Relaxed structures from a DFT study of these cases:
- atomic O on the Si/Ti-terminated Ti5Si3(0001) surface; 2.1 O atoms/nm²
- subsurface interstitial O under the Si/Ti-terminated Ti5Si3(0001) surface; 2.1 O atoms/nm²
- inward diffusion of O at the Si/Ti-terminated Ti5Si3(0001) surface; 2.1 O atoms/nm²
- outward diffusion of O at the Si/Ti-terminated Ti5Si3(0001) surface; 2.1 O atoms/nm²
- the transition state for diffusion of O into the Si/Ti-terminated Ti5Si3(0001) surface; 2.1 O atoms/nm²

They can include metastable forms, forms that only their symmetry keeps from distorting, and reference structures, such as a clean host or a free molecule. Many lattices were held, and may come from another functional. Learned potentials proposed many of the starting structures, and made any amorphous part.

A slab (1 O, 18 Si and 28 Ti atoms), relaxed in rev-vdW-DF2 with the first 16 atoms held:
47
Lattice="7.4436 0 0 -3.7218 6.4463 0 0 0 26.3" pbc="T T F"
Si 2.915 0 5.5
Ti 5.585 0 5.5
Ti 0.929 1.609 5.5
Si -1.458 2.524 5.5
Si 2.264 3.922 5.5
Ti -2.793 4.837 5.5
Ti 3.722 2.149 6.776
Ti 0 4.298 6.776
Ti 1.858 0 8.052
Si 4.529 0 8.052
Ti -0.929 1.609 8.052
Si 1.458 2.524 8.052
Si -2.264 3.922 8.052
Ti 2.793 4.837 8.052
Ti 3.722 2.149 9.328
Ti 0 4.298 9.328
Si 2.923 0 10.605
Ti 5.597 0 10.605
Ti 0.923 1.599 10.61
Si -1.462 2.531 10.601
Si 2.26 3.915 10.601
Ti -2.799 4.847 10.609
Ti 3.722 2.151 11.877
Ti 0 4.296 11.877
Si 4.525 0 13.147
Ti -0.924 1.601 13.146
Ti 2.798 4.845 13.146
Ti 1.849 0 13.155
Si 1.461 2.53 13.16
Si -2.261 3.916 13.16
Ti 3.722 2.142 14.438
Ti -0.001 4.305 14.438
Ti 5.605 0 15.664
Ti 0.924 1.59 15.679
Si -1.47 2.551 15.735
Si 2.252 3.896 15.733
Ti -2.798 4.857 15.678
Si 2.955 0 15.774
Ti 3.726 2.164 17.109
Ti 0.005 4.282 17.109
Si 4.437 0 18.122
Ti -0.852 1.492 18.145
Ti 2.869 4.955 18.143
Ti 1.716 0 18.177
Si 1.501 2.585 18.17
Si -2.221 3.861 18.169
O 7.421 -0.001 19.045

A slab (1 O, 18 Si and 28 Ti atoms), relaxed in rev-vdW-DF2 with the first 16 atoms held:
47
Lattice="7.4436 0 0 -3.7218 6.4463 0 0 0 26.3" pbc="T T F"
Si 2.915 0 5.5
Ti 5.585 0 5.5
Ti 0.929 1.609 5.5
Si -1.458 2.524 5.5
Si 2.264 3.922 5.5
Ti -2.793 4.837 5.5
Ti 3.722 2.149 6.776
Ti 0 4.298 6.776
Ti 1.858 0 8.052
Si 4.529 0 8.052
Ti -0.929 1.609 8.052
Si 1.458 2.524 8.052
Si -2.264 3.922 8.052
Ti 2.793 4.837 8.052
Ti 3.722 2.149 9.328
Ti 0 4.298 9.328
Si 2.922 0 10.615
Ti 5.602 0 10.597
Ti 0.921 1.595 10.601
Si -1.461 2.53 10.615
Si 2.261 3.916 10.615
Ti -2.801 4.851 10.597
Ti 3.721 2.149 11.862
Ti 0 4.297 11.861
Si 4.467 -0.001 13.123
Si 1.489 2.58 13.131
Si 5.21 3.868 13.123
Ti 1.79 0 13.179
Ti -0.895 1.551 13.179
Ti 2.827 4.896 13.177
O 0 0 14.427
Ti 3.725 2.147 14.413
Ti -0.003 4.299 14.413
Ti 4.608 4.91 15.647
Ti 1.949 6.445 15.647
Ti 0.886 1.534 15.653
Si 5.94 2.602 15.706
Si 2.219 3.843 15.695
Si -0.717 6.445 15.706
Ti 3.713 2.151 17.131
Ti 0.006 4.291 17.131
Ti 2.788 4.829 18.047
Ti 1.875 0.001 18.054
Ti -0.937 1.624 18.054
Si 4.569 0.001 18.217
Si 1.436 2.487 18.24
Si -2.284 3.957 18.217

A slab (1 O, 18 Si and 28 Ti atoms), relaxed in rev-vdW-DF2 with the first 16 atoms held:
47
Lattice="7.4436 0 0 -3.7218 6.4463 0 0 0 26.3" pbc="T T F"
Si 2.915 0 5.5
Ti 5.585 0 5.5
Ti 0.929 1.609 5.5
Si -1.458 2.524 5.5
Si 2.264 3.922 5.5
Ti -2.793 4.837 5.5
Ti 3.722 2.149 6.776
Ti 0 4.298 6.776
Ti 1.858 0 8.052
Si 4.529 0 8.052
Ti -0.929 1.609 8.052
Si 1.458 2.524 8.052
Si -2.264 3.922 8.052
Ti 2.793 4.837 8.052
Ti 3.722 2.149 9.328
Ti 0 4.298 9.328
Si 2.922 0 10.604
Ti 5.598 0 10.6
Ti 0.923 1.598 10.601
Si -1.461 2.531 10.604
Si 2.261 3.916 10.602
Ti -2.799 4.848 10.6
Ti 3.721 2.149 11.873
Ti 0.001 4.297 11.872
Ti 1.849 0 13.163
Si 4.524 0 13.156
Ti -0.924 1.601 13.163
Si 1.46 2.529 13.16
Si -2.262 3.918 13.156
Ti 2.798 4.846 13.162
Ti 3.723 2.148 14.418
Ti -0.001 4.298 14.418
Si 3.002 0 15.697
Ti 5.651 0.001 15.678
Ti 0.898 1.554 15.682
Si -1.501 2.6 15.697
Si 2.222 3.848 15.693
Ti -2.825 4.894 15.678
O 3.721 6.444 16.931
Ti 3.719 2.149 17.148
Ti 0.002 4.295 17.147
Ti 6.546 1.551 18.031
Ti 2.823 4.89 18.032
Ti -1.929 6.445 18.031
Si 4.5 0 18.292
Si 1.471 2.547 18.297
Si -2.25 3.897 18.292
